1. ZnCdAs$_{4}$ (F222, No. 22), 1 + 1 superlattice: PBEsol (remark: doubtful) static dielectric constant κ 23.0